Calculated properties

ScV5 [Cmmm], on the lattice of ScMo5 by MVS => calculated energy band gap 0.00 eV
chalcopyrite copper indium ditelluride by TASK => calculated energy band gap 0.78 eV [measured: band gap 0.95 eV (chalcopyrite, 298 K)]
KCdYF6 [P312, no. 149] by hybrid DFT (HSE06) => calculated energy band gap 7.23 eV
B3N2P [I-4m2] by GFN1-xTB (tight binding) => calculated energy band gap 3.24 eV
CaZnAgGa [F-43m, no. 216] by DFT (LDA) => calculated energy band gap 0.00 eV
HgTiO3 [R-3] by CAM-B3LYP => calculated energy band gap 6.06 eV
CdTlF6 [P-1, no. 2] by HSE06+D3(BJ) => calculated energy band gap 0.00 eV
Sn3Si5 [R3m, no. 160] by HSEsol => calculated energy band gap 0.60 eV
HfTaGe [Fmmm, no. 69] by DFT (r2SCAN) => calculated energy band gap 0.00 eV
Ga2Al2BiSb3 [C2, no. 5] by TPSSh => calculated energy band gap 0.91 eV
ScZn3AlO6 [R3m, no. 160] by DFT (LDA) => calculated energy band gap 2.14 eV
LaTaN2O [Ima2, no. 46] by DSH+SOC => calculated energy band gap 2.02 eV [measured: LaTaN2O (perovskite): optical gap 2.0 eV (powder, 298 K, diffuse reflectance onset)]
V2Ag5Au3 [Amm2, no. 38] by AM05 => calculated energy band gap 0.00 eV
Sn5SSe3Te [R3m, no. 160] by GW (G₀W₀@r2SCAN) (remark: doubtful) => calculated energy band gap 0.32 eV
Cs3RbAu2AsP [Pm], on the lattice of Cs3KAu2AsP by DFT (PBEsol) => calculated energy band gap 0.64 eV
V6Pd2CuAu [Amm2] by hybrid DFT (HSE06) => calculated energy band gap 0.00 eV
AgCuAl2 [I-4m2] by HSEsol => calculated energy band gap 0.00 eV
Sc5YN6 [P2/m, no. 10] by hybrid DFT (HSE06) => calculated energy band gap 0.90 eV
SnWMoS6 [Cm, no. 8], uniaxially strained by +2% along [010], zero transverse strain by HSE06+D3(BJ) => calculated energy band gap 0.92 eV
HfPt2Ga [P63/mmc, no. 194], in the TiPt2Ga lattice by HSEsol => calculated energy band gap 0.00 eV
CaPdSi [P4/nmm] by DFT (PBEsol) => calculated energy band gap 0.00 eV
In2Sb2Te3SSe2 [Pm, no. 6] by HSE06+D3(BJ) => calculated energy band gap 0.45 eV
Mg2AgZn2Hg [C2/m, no. 12] by hybrid DFT (HSE06) => calculated energy band gap 0.00 eV
BaPbHfZrO6 [Cm, no. 8] by DD-r2SCANH+SOC => calculated energy band gap 5.15 eV